{"formula": "amorphous InGaZnO₄ generated with a cooling rate of 3 K/ps", "case": "O atom (bonded to 2 In, 1 Ga and 1 Zn; 3.84 Å from the defect) at an O vacancy (charge +2; the missing O was bonded to 2 In and 2 Ga; nearest metals Ga at 2.0 Å, Ga at 2.3 Å, In at 2.5 Å, In at 2.5 Å and Ga at 3.0 Å)", "xc": "r2SCAN", "remark": "not checked against measurements; a learned potential made the glass; without the cell's charged background, about 0.2 eV higher per unit of positive charge; with the core hole its sign may differ", "initial-state O 1s core-level shift (CLS) from the mean O binding energy in the defect-free film [eV]": 0.00, "initial-state ΔBE(O 1s) vs. the same atom without the defect [eV]": 0.08}
{"formula": "the gas-phase reaction Ta(N(CH3)2)5 → TaH(N(CH3)2)4 + CH3NCH2", "xc": "PBE0-D3(BJ)", "ν_imag of the transition state (magnitude) [cm⁻¹]": 163, "TS C···H distance (bond cleavage) [Å]": 2.058, "TS Ta···N distance (bond cleavage) [Å]": 2.52, "dTS(Ta-H), forming bond [Å]": 1.836}
{"formula": "slab model of the monoclinic HfO₂ (111) surface (P21/c, free-standing, 5 cation layers)", "case": "6 H₂O(ads) per side per cell, cell area 49 Å²", "xc": "one-shot HSE06 on r²SCAN+rVV10 orbitals and geometries", "remark": "the same calculation in r2SCAN+rVV10 missed its lab check", "γ_surf (mean of both faces, relative to the crystal and free H2O at 0 K) [J m-2]": -0.43, "adsorption energy per H₂O relative to the bare film (negative if favorable) [eV]": -0.901}
{"formula": "AlN", "case": "arsenic-on-nitrogen substitution (AsN), charge +3, spin 1/2, about C1 symmetry, nucleus: Al with 4 N at 1.86 to 1.91 Å, 4.97 Å from the atom with the most spin", "xc": "DD-PBE0 on HSE06 geometries", "remark": "the sign means little, as η is near 1", "aluminum-27 nuclear quadrupole coupling eQV_zz/h [MHz]": -3.82}
{"formula": "hydroxylated monoclinic ZrO2(001), with 7.5 bridging OH per nm²", "case": "etch step *Zr + *OH + HCl(g) → *Zr-Cl + H2O(g) (HCl turning OH into H2O), 1.07 nm² cell", "xc": "r²SCAN+rVV10", "change in outward dipole moment per cell after the reaction step and removal of any gaseous product, relative to the surface before the step [e Å]": -0.31}
{"formula": "cubic NiSi₂", "sg": "Fm3̄m, No. 225", "case": "cleavage along the (110) plane, fluorite structure, cleaved between atomic layers 1.90 Å apart, both surfaces terminated by Ni and Si", "xc": "r²SCAN+rVV10 on r²SCAN geometries", "remark": "not checked against measurements", "relaxed cleavage energy (sum over both faces, 1×1 cell) [J m-2]": 2.95, "rigid decohesion energy (sum over both surfaces, no relaxation) [J m-2]": 3.23, "σ_max of the rigid traction–separation curve (estimated at the r²SCAN peak position) [GPa]": 24.8}
{"formula": "W native oxide, modeled as a-WO₃ with 4.1 OH/nm²", "case": "reaction [C2H3O2]* + MoO2Cl2 → Cl* + [C2H3O2]MoO2Cl at a full inhibitor layer of acetic acid (bound by AcOH + OH* → C2H3O2* + H2O; 3.4 per nm²), less one molecule per cell,, 1.46 nm² supercell", "xc": "optB88-vdW//r²SCAN+rVV10", "remark": "not checked against measurements; from a constrained structure, not a true saddle; one patch of a glass that a learned potential made", "ETS relative to the separated reactants [eV]": 1.16, "energy barrier with respect to the adsorbed state [eV]": 2.00}
{"formula": "In-Ga-O in the amorphous phase (In:Ga at. ratio 1:2)", "case": "Ga atom (bonded to 4 O at 1.83 to 1.87 Å), undefected host, quenched structure no. 2", "xc": "r2SCAN", "remark": "such values missed their lab check; a learned potential made the glass", "gallium-71 quadrupolar coupling C_Q [MHz]": 8.3, "EFG asymmetry parameter η": 0.72}
{"formula": "Ir(111)/Pca2_1-Hf₀.₅Zr₀.₅O₂(111)/Ir(111) junction in short circuit", "case": "6 cation planes thick, ordered alloy, fcc Ir strained to fit the film, abrupt single-domain model, polarization counted from cubic fluorite, at the interface that the polarization points toward", "xc": "r²SCAN+rVV10", "remark": "not checked against measurements", "Hf(film)–Ir(electrode) contacts per unit interface area [per nm²]": 13.3, "smallest interatomic separation between film-side Hf and electrode-side Ir [Å]": 2.94, "mean separation of film Hf and electrode Ir atoms in contact across the interface [Å]": 3.28}
{"formula": "aluminum at the coincidence-lattice interface of ruthenium (0001) with the titanium-terminated (111) face of TiN", "case": "area per solute 1.01 nm², supercell with 16:13 surface cells, rotation angle 13.9°, in-plane strains in TiN of 0.3% and 0.3%", "xc": "PBEsol", "remark": "the same calculation in r2SCAN missed its lab check; an idealized interface, with no sites tried inside the TiN; the conductor would break within itself first", "free-surface minus interface segregation energy per solute atom (Rice-Wang, negative = embrittling), with the solute on the Ru fracture surface [eV]": -0.78}
{"formula": "Si(OSiH₃)₃-OH + HF₂⁻ + NH₄⁺ reaction (aqueous, Si-O cleavage, SiO₂ cluster model)", "case": "3 extra explicit H2O, [preassociated etchant] = 1 M, associative mechanism", "xc": "ωB97M-V/SMD//B3LYP-D4", "remark": "this method missed its lab check", "free energy of the pre-reaction complex with respect to the isolated reactants at 25 °C [kJ mol⁻¹]": 26.8, "Gibbs energy of activation Δ‡G for TS1 measured from the isolated reactants (formation of the Si-F bond, 25 °C) [kJ mol⁻¹]": 49.2, "relative free energy ΔG of the adduct IM1 at 25 °C (separated reactants taken as zero) [kJ mol⁻¹]": 36.5, "TS2 free energy referenced to the free reactants (H-transfer step, T = 25 °C) [kJ mol⁻¹]": 40.5, "Gibbs energy ΔG of the 2nd intermediate (addition complex) relative to the infinitely separated reactants at 25 °C [kJ mol⁻¹]": 31.9, "G(TS3, Si-O breaking) − ΣG(isolated reactants) at 25 °C [kJ mol⁻¹]": 48.6}
{"formula": "C2H4 adsorbed on bare RuAl(110)", "case": "coverage 1.00 per nm², intact", "xc": "r²SCAN+rVV10", "length of the shortest adsorbate-to-surface C-Ru bond [Å]": 2.15, "length of the shortest adsorbate-to-surface H-Ru bond [Å]": 1.97, "maximum change in C–C bond length upon adsorption [Å]": 0.118, "largest change in C–H bond distance upon adsorption [Å]": 0.061}
{"formula": "tetragonal RbAu₄In₂", "sg": "I4/mcm, No. 140", "case": "r2SCAN lattice parameters and atomic positions", "xc": "r2SCAN", "average carrier speed at the Fermi level [×10⁵ m/s]": 8.98}
{"formula": "clean GaN(10-10)", "case": "reaction B(C2H5)3(g) → B(C2H5)2* + C2H5* (dissociative adsorption; B(C2H5)2 goes to the N atom and C2H5 to the Ga atom) at two top atoms that surface each other across a trough (bare Ga and bare N), 1.32 nm² cell", "xc": "RPBE//r²SCAN+rVV10", "remark": "not checked against measurements", "adsorption energy prior to reaction, negative for binding [eV]": 0.24, "reaction energy from separated reactants to product [eV]": -0.13}
{"formula": "a-In₂O₃", "case": "O atom (bonded to 4 In; 2.93 Å from the defect) at interstitial H (charge +1; as a hydroxyl; nearest metals In at 2.6 Å, In at 2.6 Å, In at 2.6 Å, In at 3.1 Å and In at 3.5 Å)", "xc": "r2SCAN", "remark": "such values missed their lab check; a learned potential made the glass; the sign means little, as η is near 1", "¹⁷O quadrupole coupling C_Q (eQV_zz/h) [MHz]": 1.65, "EFG asymmetry parameter η": 0.92}
{"formula": "Ta(HCl)(NH₂)Cl adsorbate on an ε-TaN(101̄1) slab with N termination", "xc": "rev-vdW-DF2", "remark": "this method missed its lab check; some starts fell apart, so it may be short-lived", "E_form using solid Ta and HCl, NH₃ and H₂ gases as references [eV]": -3.56}
{"formula": "In + Lu system (two neutral atoms in free space)", "case": "lowest-energy state found, classical scattering from the repulsive branch, Lu incident on In at rest, as a function of laboratory energy", "xc": "scalar-relativistic r²SCAN", "remark": "not checked against measurements", "nuclear stopping cross section per target atom at a projectile energy of 252 eV [eV Å²]": 652, "nuclear stopping cross section per target atom at a projectile energy of 757 eV [eV Å²]": 1240, "nuclear stopping cross section per target atom at a projectile energy of 2524 eV [eV Å²]": 2390, "nuclear stopping cross section per target atom at a projectile energy of 7572 eV [eV Å²]": 4060}
{"formula": "L10 PtCd", "case": "r2SCAN lattice parameters and atomic positions", "xc": "r²SCAN with spin–orbit coupling + Boltzmann transport with a constant mean free path", "remark": "the same calculation in r2SCAN missed its lab check; the mean Hall coefficient's sign depends on the scattering that is assumed", "low-field Hall coefficient R0 for H ∥ a at T = 295 K [×10⁻¹⁰ m³/C]": -0.600, "ordinary weak-field Hall coefficient at 295 K with the field along the c axis (negative for electron-like carriers) [×10⁻¹⁰ m³/C]": 4.02, "orientationally averaged weak-field ordinary Hall coefficient at 295 K [×10⁻¹⁰ m³/C]": 0.941}
{"formula": "cubic TiC", "sg": "Fm3̄m, No. 225", "case": "silicon-on-titanium substitution (SiTi), chemical potentials bounded by the elemental phases or spontaneous vacancy formation, competing compounds not considered", "xc": "PBEsol on r²SCAN geometries", "remark": "not checked against measurements", "heat of solution of bulk silicon at the Ti-rich limit [eV]": 2.93, "heat of solution of bulk silicon at the C-rich limit [eV]": 2.26}
{"formula": "clean Ru(0001)", "case": "reaction [C4H9S]* + AlCl3 → Cl* + [C4H9S]AlCl2* at a full inhibitor layer of butanethiol (bound by BuSH → C4H9S* + ½ H2; 5.7 per nm²), less one molecule per cell,, 1.57 nm² supercell", "xc": "optB88-vdW//r²SCAN+rVV10", "remark": "not checked against measurements", "ΔE, separated reactants → adsorbed products [eV]": -1.49}
{"formula": "Gd-doped zinc-blende AlN (33.3% of cations replaced)", "case": "σ = 0, single SQS configuration, Al₃₂Gd₁₆N₄₈", "xc": "r2SCAN", "remark": "not checked against measurements", "a-axis lattice parameter [Å]": 4.678}
{"formula": "CH₂OH* dissociation to CHOH* + H* on the (110) face of the γ phase of TiAl, Al-terminated", "xc": "RPBE//rev-vdW-DF2", "remark": "not checked against measurements", "reaction energy with each species adsorbed separately [eV]": 0.25}
{"formula": "(101) surface of α-cristobalite SiO₂ with a single-silanol density of 4.9 nm⁻²", "case": "etch step (*O)3Si(NH2) + H2O(g) → (*O)2Si(NH2)(OH) + *OH (H2O breaking the Si-O back bond), 1.63 nm² surface cell", "xc": "r²SCAN+rVV10", "change in outward dipole moment per cell from the initial surface to the adsorbed products [e Å]": -0.03}
{"formula": "clean W(110)", "case": "reaction HfCl4 → HfCl3* + Cl* at a full inhibitor layer of HCOOH (bound by HCOOH → CHO2* + ½ H2; 7.4 per nm²), 1.48 nm² surface unit cell, gas-phase pressure of 10 Pa", "xc": "transition-state theory on optB88-vdW//r²SCAN+rVV10", "remark": "not checked against measurements; the inhibitors move aside, over an unknown barrier; with estimated vibrations", "Arrhenius activation energy of the reaction from the adsorbed state at 250 °C [eV]": 1.26, "log10 k_fwd (k_fwd in s⁻¹, adsorbed reactant) at 250 °C": 1.0, "common logarithm of the rate coefficient for the reverse process (per second) at 250 °C": 6.5, "log10 of the gross forward rate per site in s⁻¹ at 250 °C, not corrected for the reverse reaction": 0.8}